Relaxed structures from a DFT study of Fe on Al's site at the Sb core of the 30° Shockley partial in AlSb (F-43m)

They can include metastable forms and reference structures, such as a clean host or a free molecule. Learned potentials proposed many of the starting structures, and made any amorphous part.

The defect in the dipole's cell (Al287FeSb288, charge -2, net moment 3 μB), relaxed in r2SCAN:
576
Lattice="23.3494 -21.4254 1.0394 22.1577 21.4254 -0.9375 0 0 17.4789" pbc="T T T"
Sb 13.609 10.245 -0.398
Al 16.15 11.129 -0.262
Al 31.294 11.155 -0.33
Sb 18.728 6.683 -0.211
Sb 26.31 6.671 -0.178
Al 21.255 7.563 -0.176
Al 28.825 7.561 -0.238
Sb 21.229 10.237 -0.19
Sb 28.792 10.231 -0.242
Al 23.753 11.125 -0.185
Sb 16.182 13.812 -0.234
Al 18.722 14.698 -0.156
Al 26.275 14.695 -0.179
Sb 23.869 3.107 -0.091
Al 18.789 4.009 -0.139
Al 26.382 4 -0.118
Sb 23.756 13.797 -0.147
Sb 18.793 17.375 -0.063
Sb 26.305 17.359 -0.098
Al 23.996 0.435 0.04
Al 16.558 0.45 0.036
Al 21.335 18.283 -0.036
Sb 14.111 -0.482 0.096
Al 14.117 -3.158 0.284
Al 29.268 -3.117 0.254
Sb 31.911 -7.563 0.424
Sb 34.463 -3.908 0.416
Al 11.681 -6.837 0.494
Al 34.442 -6.614 0.525
Sb 11.688 -4.216 0.5
Sb 9.135 -7.62 0.645
Al 6.646 -3.119 0.752
Al 37.025 -3.065 0.91
Sb 6.754 -0.474 0.981
Al 4.314 0.442 1.034
Sb 44.9 -0.462 1.169
Al 42.405 0.445 1.233
Sb 4.64 3.112 1.336
Sb 37.192 -0.404 1.367
Al 7.233 3.942 1.494
Sb 7.246 6.65 1.516
Al 37.58 4.081 1.616
Sb 37.622 6.742 1.654
Al 9.786 7.535 1.712
Sb 12.427 3.054 1.843
Sb 35.072 3.26 1.809
Al 32.587 7.626 1.803
Sb 32.568 10.284 1.829
Al 12.34 11.17 1.762
Sb 14.907 6.678 1.87
Sb 30.094 6.682 1.938
Sb 17.429 10.245 1.936
Al 14.938 3.994 1.952
Al 30.158 4.006 2.004
Sb 22.525 6.673 2.017
Al 17.439 7.566 1.959
Al 25.046 7.561 2.007
Sb 25.015 10.233 1.996
Al 19.961 11.131 1.992
Al 27.533 11.127 1.951
Sb 19.98 13.808 2.031
Sb 27.528 13.793 1.986
Al 22.51 14.703 2.049
Sb 10.355 -0.584 2.087
Sb 32.74 -0.451 2.119
Sb 20.072 3.115 2.068
Sb 27.652 3.109 2.07
Al 22.592 4 2.081
Sb 22.569 17.377 2.141
Al 25.098 18.292 2.117
Sb 25.301 -0.458 2.219
Al 12.774 0.398 2.216
Al 20.228 0.445 2.241
Al 27.811 0.437 2.181
Sb 17.725 -0.447 2.286
Sb 20.406 -18.299 2.397
Al 22.932 -17.399 2.365
Sb 22.999 -14.72 2.445
Al 22.99 -6.689 2.449
Sb 22.927 -4.015 2.374
Al 17.863 -3.12 2.398
Al 25.447 -3.129 2.381
Al 17.976 -13.805 2.506
Al 25.532 -13.834 2.462
Sb 25.55 -11.152 2.487
Sb 17.978 -11.134 2.531
Al 28.083 -10.264 2.536
Al 20.496 -10.249 2.484
Sb 20.47 -7.575 2.463
Sb 28.072 -7.584 2.503
Al 15.413 -6.695 2.543
Sb 15.363 -4.023 2.486
Sb 30.563 -4.01 2.481
Al 33.09 -3.075 2.532
Al 30.605 -6.689 2.583
Al 10.383 -3.191 2.601
Al 35.055 0.72 2.617
Sb 33.165 -11.186 2.693
Al 12.935 -10.278 2.671
Sb 12.916 -7.619 2.702
Sb 35.715 -7.555 2.741
Al 7.875 -6.711 2.841
Sb 7.877 -4.061 2.906
Al 38.264 -6.7 2.98
Fe 8.202 0.44 2.996
Sb 38.325 -4.021 3.07
Al 40.89 -3.143 3.17
Sb 3.101 -0.455 3.237
Al 0.613 0.449 3.298
Sb 41.151 -0.473 3.399
Al 38.656 0.4 3.503
Sb 8.514 2.991 3.655
Sb 38.804 3.102 3.75
Al 11.02 3.91 3.941
Sb 11.084 6.62 3.922
Al 36.368 7.614 3.859
Al 33.869 4.182 4.004
Sb 33.829 6.82 3.994
Al 13.604 7.559 4.03
Sb 13.615 10.256 3.973
Al 31.309 11.152 4.034
Al 28.832 7.573 4.127
Sb 28.798 10.243 4.125
Al 16.151 11.141 4.109
Sb 16.176 13.825 4.141
Sb 16.247 3.113 4.176
Sb 31.425 3.109 4.175
Al 18.778 3.998 4.234
Al 26.384 4 4.248
Sb 18.721 6.675 4.16
Sb 26.319 6.674 4.188
Al 21.249 7.561 4.195
Sb 21.23 10.237 4.179
Al 23.755 11.13 4.184
Sb 23.769 13.805 4.221
Al 18.716 14.703 4.219
Al 26.291 14.71 4.186
Al 31.519 0.413 4.329
Sb 23.873 3.109 4.274
Sb 18.776 17.379 4.319
Sb 26.352 17.381 4.27
Al 21.316 18.284 4.337
Sb 21.534 -0.453 4.413
Sb 29.019 -0.459 4.411
Al 16.392 0.446 4.44
Al 24.036 0.439 4.395
Sb 24.177 -18.295 4.542
Al 21.655 -3.125 4.549
Sb 13.873 -0.466 4.538
Al 19.151 -17.402 4.598
Al 26.728 -17.41 4.56
Sb 26.792 -14.723 4.647
Al 21.739 -13.827 4.637
Sb 24.259 -7.583 4.643
Al 19.206 -6.689 4.65
Sb 19.145 -4.018 4.578
Sb 26.729 -4.023 4.589
Al 29.254 -3.122 4.631
Sb 19.218 -14.721 4.673
Al 29.335 -13.835 4.718
Sb 21.753 -11.148 4.666
Sb 29.361 -11.146 4.734
Al 16.72 -10.251 4.726
Al 24.28 -10.26 4.666
Sb 16.695 -7.583 4.711
Al 26.788 -6.698 4.673
Al 14.081 -3.133 4.665
Sb 14.214 -11.157 4.822
Sb 31.916 -7.557 4.792
Sb 34.482 -3.905 4.781
Al 31.901 -10.255 4.851
Al 11.622 -6.677 4.869
Al 34.45 -6.612 4.89
Sb 11.573 -3.99 4.864
Sb 9.128 -7.61 5.004
Al 6.705 -3.071 5.14
Sb 6.997 -0.411 5.178
Al 35.114 0.72 5.232
Al 37.067 -3.098 5.259
Al 4.491 0.438 5.389
Sb 44.826 -0.46 5.559
Al 42.33 0.448 5.638
Sb 37.428 -0.471 5.714
Sb 4.66 3.126 5.694
Al 7.227 4.027 5.735
Sb 7.245 6.707 5.881
Al 37.608 4.082 5.954
Sb 37.631 6.743 6.022
Sb 35.116 3.236 6.132
Al 9.796 7.549 6.064
Al 12.343 11.177 6.131
Sb 12.389 3.054 6.209
Sb 14.896 6.662 6.242
Al 32.581 7.634 6.206
Sb 32.566 10.29 6.211
Al 14.928 3.973 6.331
Al 30.147 4.011 6.341
Sb 30.088 6.686 6.307
Al 17.431 7.556 6.33
Sb 17.426 10.238 6.303
Al 27.532 11.119 6.321
Sb 20.079 3.115 6.434
Sb 27.644 3.109 6.439
Al 22.598 4 6.449
Sb 22.528 6.673 6.384
Al 25.048 7.559 6.373
Sb 25.013 10.23 6.364
Al 19.96 11.125 6.361
Sb 19.983 13.802 6.397
Sb 27.519 13.785 6.359
Al 22.512 14.701 6.413
Sb 32.959 -0.391 6.472
Sb 22.571 17.376 6.5
Al 25.098 18.294 6.464
Sb 17.759 -0.455 6.586
Sb 25.271 -0.462 6.609
Al 20.255 0.445 6.574
Al 27.769 0.436 6.581
Al 22.919 -17.397 6.733
Sb 22.924 -4.018 6.749
Sb 20.389 -18.297 6.771
Sb 22.993 -14.717 6.815
Al 25.526 -13.825 6.827
Sb 20.469 -7.576 6.838
Al 22.989 -6.692 6.822
Sb 15.374 -4.037 6.827
Sb 30.588 -3.988 6.845
Al 17.872 -3.126 6.752
Al 25.443 -3.132 6.754
Al 12.637 0.428 6.773
Al 17.983 -13.803 6.872
Sb 17.98 -11.133 6.904
Sb 25.551 -11.144 6.855
Al 28.086 -10.255 6.907
Al 20.498 -10.249 6.856
Sb 28.082 -7.573 6.872
Al 15.423 -6.708 6.898
Al 33.121 -3.041 6.889
Al 12.936 -10.285 7.006
Sb 12.922 -7.627 6.995
Al 30.617 -6.672 6.95
Sb 33.169 -11.175 7.062
Sb 35.712 -7.549 7.115
Al 7.871 -6.748 7.214
Al 10.367 -3.262 7.17
Sb 7.857 -4.094 7.296
Al 38.259 -6.694 7.362
Sb 38.306 -4.012 7.468
Sb 3.119 -0.448 7.53
Al 7.934 0.47 7.525
Al 40.868 -3.132 7.552
Al 0.63 0.456 7.622
Sb 10.334 -0.645 7.788
Sb 41.057 -0.455 7.819
Al 38.553 0.475 7.962
Sb 8.451 3.102 7.969
Sb 38.787 3.15 8.135
Al 36.366 7.617 8.224
Al 11.039 3.909 8.323
Al 33.868 4.059 8.347
Sb 11.061 6.618 8.291
Sb 13.609 10.248 8.341
Sb 33.855 6.729 8.351
Al 13.596 7.549 8.399
Al 31.296 11.146 8.406
Sb 16.273 3.112 8.543
Sb 31.391 3.136 8.533
Sb 18.728 6.683 8.528
Al 28.825 7.559 8.501
Sb 21.23 10.239 8.549
Sb 28.792 10.229 8.496
Al 16.151 11.13 8.477
Sb 16.182 13.813 8.506
Al 31.605 0.473 8.615
Sb 23.87 3.107 8.647
Al 18.794 4.009 8.6
Al 26.383 3.999 8.621
Sb 26.31 6.671 8.56
Al 21.256 7.564 8.563
Al 23.755 11.128 8.554
Sb 23.758 13.801 8.593
Al 18.722 14.699 8.583
Al 26.278 14.697 8.557
Sb 26.302 17.369 8.64
Sb 29.097 -0.45 8.745
Sb 18.79 17.375 8.676
Al 21.331 18.283 8.702
Sb 14.101 -0.487 8.846
Sb 21.492 -0.453 8.793
Al 24 0.434 8.777
Al 16.558 0.452 8.776
Sb 24.181 -18.29 8.904
Al 26.727 -17.395 8.906
Al 21.644 -3.125 8.92
Al 19.15 -17.395 8.976
Sb 19.216 -14.716 9.046
Sb 26.789 -14.714 9.011
Al 21.738 -13.825 9.008
Sb 21.757 -11.146 9.037
Al 24.283 -10.258 9.038
Sb 24.266 -7.58 9.013
Al 19.195 -6.689 9.021
Al 26.794 -6.692 9.042
Sb 19.132 -4.015 8.95
Sb 26.74 -4.015 8.956
Al 14.134 -3.167 9.025
Al 29.269 -3.117 8.993
Al 29.329 -13.825 9.091
Sb 29.358 -11.139 9.11
Al 16.71 -10.254 9.096
Sb 16.682 -7.583 9.084
Sb 14.193 -11.14 9.19
Al 31.9 -10.255 9.221
Sb 31.911 -7.557 9.164
Al 11.685 -6.857 9.229
Sb 11.703 -4.229 9.227
Sb 34.463 -3.906 9.156
Al 34.443 -6.611 9.265
Sb 9.136 -7.628 9.374
Al 6.652 -3.143 9.505
Al 37.025 -3.063 9.65
Sb 6.699 -0.455 9.691
Al 4.248 0.476 9.788
Sb 44.892 -0.461 9.908
Al 42.398 0.447 9.973
Sb 37.191 -0.403 10.105
Sb 4.612 3.138 10.068
Al 7.189 3.999 10.15
Sb 7.237 6.686 10.25
Al 37.58 4.081 10.355
Sb 37.622 6.742 10.394
Al 9.789 7.541 10.444
Sb 35.072 3.261 10.549
Al 32.588 7.621 10.542
Al 12.341 11.169 10.501
Sb 12.435 3.07 10.565
Sb 14.907 6.679 10.608
Sb 32.57 10.279 10.566
Sb 10.427 -0.668 10.723
Al 14.96 3.997 10.692
Al 30.158 4.005 10.743
Sb 30.095 6.68 10.677
Al 17.442 7.565 10.699
Al 25.047 7.56 10.746
Sb 17.428 10.245 10.675
Sb 25.014 10.232 10.735
Al 19.961 11.13 10.732
Al 27.533 11.12 10.69
Sb 27.524 13.789 10.725
Sb 20.076 3.114 10.807
Sb 27.652 3.109 10.809
Al 22.596 4 10.82
Sb 22.526 6.673 10.756
Sb 19.979 13.807 10.771
Al 22.509 14.701 10.789
Sb 32.739 -0.451 10.859
Al 27.812 0.436 10.92
Sb 22.561 17.375 10.881
Al 25.089 18.284 10.855
Sb 17.733 -0.451 11.017
Sb 25.302 -0.458 10.958
Al 12.815 0.438 10.973
Al 20.236 0.445 10.976
Sb 20.403 -18.297 11.137
Al 22.927 -17.395 11.102
Sb 22.928 -4.016 11.113
Al 17.874 -3.124 11.135
Al 25.448 -3.129 11.121
Sb 22.995 -14.717 11.186
Al 17.976 -13.806 11.245
Al 25.527 -13.829 11.2
Sb 25.548 -11.148 11.228
Al 20.497 -10.25 11.224
Sb 20.471 -7.577 11.203
Sb 28.07 -7.579 11.247
Al 22.991 -6.69 11.189
Sb 15.376 -4.033 11.224
Sb 30.563 -4.009 11.222
Sb 17.979 -11.136 11.27
Al 28.08 -10.258 11.283
Al 15.421 -6.705 11.28
Al 30.605 -6.687 11.325
Al 10.402 -3.28 11.348
Al 33.09 -3.075 11.273
Sb 33.164 -11.182 11.433
Al 12.938 -10.288 11.407
Sb 12.924 -7.629 11.436
Al 35.054 0.721 11.357
Sb 35.714 -7.556 11.481
Al 7.88 -6.75 11.577
Sb 7.887 -4.091 11.64
Al 38.263 -6.701 11.72
Sb 38.323 -4.021 11.809
Al 8.156 0.446 11.76
Al 40.886 -3.143 11.909
Sb 3.073 -0.461 11.982
Al 0.585 0.454 12.043
Sb 41.144 -0.473 12.138
Al 38.65 0.401 12.242
Sb 8.5 3.076 12.329
Sb 38.803 3.102 12.491
Al 36.368 7.614 12.599
Al 11.079 3.9 12.693
Al 33.869 4.182 12.745
Sb 11.072 6.61 12.66
Sb 33.829 6.82 12.735
Sb 13.609 10.246 12.712
Al 13.604 7.547 12.771
Al 16.148 11.135 12.849
Al 31.312 11.142 12.772
Sb 16.255 3.111 12.918
Sb 31.425 3.109 12.915
Sb 18.722 6.676 12.899
Sb 26.319 6.673 12.928
Al 21.251 7.561 12.934
Al 28.833 7.571 12.867
Sb 21.231 10.237 12.918
Sb 28.799 10.241 12.864
Al 23.757 11.129 12.924
Sb 16.172 13.82 12.88
Al 26.293 14.702 12.929
Sb 23.874 3.109 13.014
Al 18.786 3.999 12.973
Al 26.385 4 12.988
Sb 23.769 13.804 12.961
Al 18.713 14.699 12.959
Sb 26.344 17.377 13.009
Al 24.038 0.439 13.133
Al 31.519 0.413 13.069
Sb 18.771 17.376 13.058
Al 21.309 18.281 13.079
Sb 21.536 -0.454 13.151
Sb 29.018 -0.459 13.151
Al 16.411 0.444 13.171
Sb 24.169 -18.292 13.283
Al 19.149 -17.4 13.339
Al 26.715 -17.398 13.305
Sb 19.147 -4.019 13.32
Sb 26.728 -4.021 13.331
Al 21.656 -3.125 13.289
Sb 13.894 -0.47 13.271
Sb 19.216 -14.72 13.414
Sb 26.785 -14.717 13.39
Al 21.737 -13.826 13.379
Sb 21.752 -11.147 13.408
Al 24.278 -10.26 13.409
Sb 24.258 -7.582 13.385
Al 19.207 -6.69 13.389
Al 26.786 -6.696 13.417
Al 14.094 -3.14 13.397
Al 29.254 -3.121 13.371
Al 29.328 -13.836 13.468
Sb 29.36 -11.148 13.478
Al 16.721 -10.253 13.466
Sb 16.697 -7.585 13.453
Sb 31.915 -7.559 13.533
Sb 34.481 -3.907 13.521
Sb 14.214 -11.158 13.563
Al 31.9 -10.258 13.594
Al 11.632 -6.696 13.604
Al 34.449 -6.614 13.631
Sb 11.592 -4.01 13.614
Sb 9.135 -7.621 13.745
Al 6.717 -3.154 13.877
Al 37.065 -3.098 13.999
Sb 6.972 -0.477 13.991
Al 35.113 0.72 13.973
Al 4.449 0.44 14.123
Sb 44.811 -0.462 14.302
Al 42.319 0.449 14.378
Sb 4.646 3.117 14.434
Sb 37.427 -0.472 14.455
Al 7.213 3.977 14.532
Sb 7.25 6.669 14.611
Al 37.607 4.083 14.695
Sb 37.63 6.745 14.763
Al 9.797 7.534 14.816
Sb 35.116 3.237 14.873
Al 32.58 7.636 14.947
Al 12.34 11.17 14.872
Sb 12.4 3.042 14.959
Sb 14.896 6.661 14.984
Sb 30.088 6.687 15.047
Sb 17.425 10.237 15.042
Sb 32.565 10.291 14.954
Al 14.935 3.973 15.072
Al 30.147 4.012 15.081
Sb 22.528 6.673 15.124
Al 17.432 7.556 15.069
Al 25.049 7.559 15.112
Sb 25.014 10.23 15.104
Al 19.959 11.124 15.1
Al 27.533 11.118 15.061
Sb 19.981 13.801 15.136
Sb 27.522 13.784 15.102
Sb 32.958 -0.391 15.212
Sb 20.08 3.115 15.175
Sb 27.643 3.11 15.179
Al 22.599 4 15.189
Al 22.511 14.699 15.154
Sb 22.57 17.373 15.238
Al 25.098 18.287 15.214
Sb 17.764 -0.454 15.325
Al 20.258 0.445 15.311
Al 27.768 0.437 15.322
Sb 25.268 -0.46 15.35
Sb 20.387 -18.297 15.512
Al 22.917 -17.396 15.481
Sb 22.922 -4.017 15.491
Al 17.87 -3.126 15.491
Al 25.441 -3.13 15.495
Al 12.636 0.405 15.494
Sb 22.991 -14.717 15.557
Al 17.981 -13.802 15.613
Al 25.524 -13.826 15.576
Sb 17.979 -11.132 15.646
Sb 25.55 -11.145 15.598
Al 20.496 -10.248 15.598
Sb 20.467 -7.575 15.58
Sb 28.082 -7.575 15.614
Al 15.422 -6.705 15.637
Al 22.987 -6.691 15.564
Sb 15.373 -4.036 15.571
Sb 30.588 -3.989 15.585
Al 33.12 -3.041 15.629
Al 12.935 -10.284 15.747
Al 28.086 -10.259 15.653
Sb 12.922 -7.627 15.742
Al 30.617 -6.673 15.691
Sb 33.166 -11.188 15.802
Sb 35.71 -7.555 15.854
Al 10.38 -3.241 15.905
Al 7.879 -6.756 15.955
Sb 7.877 -4.108 16.044
Al 38.257 -6.697 16.102
Sb 38.305 -4.015 16.208
Al 40.867 -3.134 16.293
Sb 3.116 -0.457 16.274
Al 8.015 0.429 16.32
Al 0.629 0.453 16.355
Sb 10.405 -0.659 16.518
Sb 41.055 -0.457 16.562
Al 38.552 0.475 16.703
Sb 8.462 3.073 16.736
Sb 38.787 3.15 16.875
Sb 11.063 6.606 17.037
Al 36.364 7.62 16.966
Al 11.048 3.893 17.082
Al 33.867 4.06 17.087
Sb 33.854 6.731 17.093
Al 13.594 7.546 17.142
Sb 16.27 3.112 17.287
Sb 31.39 3.136 17.273
Al 31.605 0.473 17.355
Sb 21.487 -0.452 17.536
Sb 29.096 -0.449 17.485
Sb 24.185 -18.295 17.644
Al 19.149 -17.395 17.718
Al 26.737 -17.41 17.678
Sb 19.127 -4.012 17.693
Sb 26.739 -4.015 17.696
Al 21.64 -3.123 17.661
Sb 19.216 -14.716 17.787
Sb 26.794 -14.726 17.751
Al 29.341 -13.855 17.84
Al 21.738 -13.825 17.751
Sb 29.363 -11.162 17.845
Sb 21.756 -11.146 17.777
Al 24.282 -10.258 17.779
Al 16.707 -10.25 17.838
Sb 16.677 -7.578 17.827
Sb 24.265 -7.58 17.753
Al 19.191 -6.686 17.762
Al 26.793 -6.692 17.781
Sb 14.191 -11.136 17.934
Al 31.899 -10.262 17.962
